Calculated properties

According to r2SCAN, wurtzite ZnTe (+4.5% uniaxial deformation along [0001], cell otherwise fixed) has a nearest-neighbor distance averaged over all atoms of 2.673 Å, a shortest Te–neighbor distance in the first coordination shell of 2.673 Å and a maximum first-shell bond length around tellurium of 2.737 Å.
At the r2SCAN level, NbZr₅C₆ (P-3m1, no. 164) (with the lattice vectors of NbTi₅C₆) shows a nearest-neighbor distance averaged over all atoms of 2.170 Å and a mean distance d_avg of the 6 nearest atoms from the Zr site of 2.188 Å.
According to r2SCAN, MgTi2Pt2 (Immm) (on the lattice of MgSc2Pt2) has a nearest-neighbor distance averaged over all atoms of 2.716 Å and a mean distance d_avg of the 11 nearest atoms from the Ti site of 3.001 Å.
At the r2SCAN level, LaNi₂P₂ (I4/mmm, no. 139) (with the lattice vectors of ZrNi₂P₂) shows a nearest-neighbor distance averaged over all atoms of 2.325 Å and a mean distance d_avg of the 16 nearest atoms from the La site of 2.934 Å.
According to r2SCAN, SrTa₂Si₂C (P4/mmm, no. 123) (with the lattice vectors of SrMo₂Si₂C) has a nearest-neighbor distance averaged over all atoms of 2.299 Å and a mean distance d_avg of the 2 nearest atoms from the Ta site of 2.107 Å.
According to r2SCAN+D3(BJ), WMoS₃Se (P3m1, no. 156) (+3.6% uniaxial deformation along [0001], cell otherwise fixed) has a nearest-neighbor distance averaged over all atoms of 2.428 Å, a shortest Se–neighbor distance in the first coordination shell of 2.522 Å and a maximum first-shell bond length around selenium of 2.522 Å.
At the r2SCAN level, Si3C (P63mc) (on the lattice of Ge3C) shows a nearest-neighbor distance averaged over all atoms of 2.117 Å and a mean radius of the first coordination shell around the silicon site of 2.239 Å.
According to r2SCAN, InAl2P3 (Immm) (on the lattice of GaAl2P3) has a nearest-neighbor distance averaged over all atoms of 2.476 Å and a mean distance d_avg of the 6 nearest atoms from the In site of 2.616 Å.
At the r2SCAN level, zinc-blende ZnSe (F-43m) (+4.5% uniaxial strain along [110], other dimensions held) shows a nearest-neighbor distance averaged over all atoms of 2.474 Å, a shortest Zn–neighbor distance in the first coordination shell of 2.474 Å and a maximum first-shell bond length around zinc of 2.507 Å.
At the r2SCAN level, Y₄AsP₂Se (P2/m, no. 10) (ε_biax = +1.5% in the (001) plane, all other strains zero) shows a nearest-neighbor distance averaged over all atoms of 2.862 Å, a shortest Se–neighbor distance in the first coordination shell of 2.958 Å and a maximum first-shell bond length around selenium of 2.968 Å.
According to r2SCAN, CaCu₂As₂ (P-3m1, no. 164) (with the lattice vectors of CaMn₂As₂) has a nearest-neighbor distance averaged over all atoms of 2.615 Å and a mean distance d_avg of the 4 nearest atoms from the Cu site of 2.517 Å.
At the r2SCAN level, YCuSn (P6₃mc, no. 186) (with the lattice vectors of ZrCuSn) shows a nearest-neighbor distance averaged over all atoms of 2.703 Å and a mean distance d_avg of the 14 nearest atoms from the Y site of 3.091 Å.
At the PBEsol level, HfNbBN (R3m, no. 160) (with the lattice vectors of HfNbCN) shows a nearest-neighbor distance averaged over all atoms of 2.227 Å and a mean distance d_avg of the 6 nearest atoms from the B site of 2.256 Å.
At the HSE06 level, Rb3KSe2 (P-4m2) (on the lattice of Rb3KS2) shows a nearest-neighbor distance averaged over all atoms of 3.327 Å and a mean distance d_avg of the 8 nearest atoms from the Se site of 3.335 Å.
According to r2SCAN, ScTi₂B₆ (P6/mmm, no. 191) (with the lattice vectors of ScV₂B₆) has a nearest-neighbor distance averaged over all atoms of 1.928 Å and a mean distance d_avg of the 12 nearest atoms from the Ti site of 2.356 Å.
At the r2SCAN level, TaZn₃ (P-6m2, no. 187) (with the lattice vectors of TaAu₃) shows a nearest-neighbor distance averaged over all atoms of 2.888 Å and a mean distance d_avg of the 12 nearest atoms from the Zn site of 2.918 Å.
According to r2SCAN, TiNiSi (P4/nmm) (on the lattice of ZrNiSi) has a nearest-neighbor distance averaged over all atoms of 2.519 Å and a mean distance d_avg of the 9 nearest atoms from the Ti site of 2.768 Å.
According to r2SCAN, V₂CuC (R3m, no. 160) (with the lattice vectors of V₂RhC) has a nearest-neighbor distance averaged over all atoms of 2.157 Å and a mean distance d_avg of the 12 nearest atoms from the Cu site of 2.765 Å.
According to r2SCAN, Ag5Sn (R32) (on the lattice of Pd5Sn) has a nearest-neighbor distance averaged over all atoms of 2.785 Å and a mean distance d_avg of the 12 nearest atoms from the Ag site of 2.806 Å.
According to r2SCAN, Al₂SSe₂ (Imm2, no. 44) (remark: doubtful: two programs disagree under PBEsol) has a nearest-neighbor distance averaged over all atoms of 2.280 Å and a unit cell dimension b of 11.40 Å.
According to r2SCAN, CdZn₅Se₆ (R3m, no. 160) (with the lattice vectors of CdZn₅S₆) has a nearest-neighbor distance averaged over all atoms of 2.352 Å and a mean distance d_avg of the 4 nearest atoms from the Se site of 2.372 Å.
According to r2SCAN+rVV10, CdSn₃O₄ (Pmm2, no. 25) (with the lattice vectors of MgSn₃O₄) has a nearest-neighbor distance averaged over all atoms of 2.166 Å and a mean distance d_avg of the 4 nearest atoms from the Cd site of 2.261 Å.
At the HSE06 level, K3Cd2Cl7 (I4/mmm) (on the lattice of Rb3Cd2Cl7) shows a nearest-neighbor distance averaged over all atoms of 2.807 Å and a mean radius of the first coordination shell around the potassium site of 3.612 Å.
According to r2SCAN, V₄ZnC₂P (P-6m2, no. 187) (with the lattice vectors of V₄AlC₂P) has a nearest-neighbor distance averaged over all atoms of 2.157 Å and a mean distance d_avg of the 12 nearest atoms from the Zn site of 2.864 Å.